DFT results

dissociation of PO2H into PO2 and H in the gas phase by ωB97M-V//ωB97X-D3(BJ) (remark: not checked against measurements) -> BDE(0 K) 3.42 eV
dissociation of NbCl5(OH2) into NbCl4(OH2) and Cl in the gas phase by B2GP-PLYP-D3(BJ)//ωB97X-D3(BJ) (remark: not checked against measurements) -> BDE(0 K) 3.00 eV
the gas-phase dissociation AlH3(NH3) → AlH2(NH3) + H by CCSD(T)//ωB97X-D3(BJ) (remark: not checked against measurements) -> BDE(0 K) 3.74 eV
the gas-phase dissociation SiHFClI → SiHClI + F by ωB97M-V//ωB97X-D3(BJ) (remark: not checked against measurements) -> BDE(0 K) 6.50 eV
Sn–NH2 bond cleavage in gas-phase Sn(NH2) by CCSD(T)//ωB97X-D3(BJ) (remark: not checked against measurements; an atom's spin-orbit lowering may be too small) -> BDE(0 K) 3.01 eV
dissociation of SbO(OH) into Sb(OH) and O in the gas phase by r²SCAN-D4//ωB97X-D3(BJ) (remark: not checked against measurements) -> BDE(0 K) 4.85 eV
the gas-phase dissociation Nb(O)Me2 → NbMe2 + O by ωB97M-V//ωB97X-D3(BJ) (remark: not checked against measurements) -> BDE(0 K) 7.66 eV
gas-phase dissociation SiMe(OSiH3) → Si(OSiH3) + CH3 by CCSD(T)//ωB97X-D3(BJ) (remark: not checked against measurements) -> BDE(0 K) 3.15 eV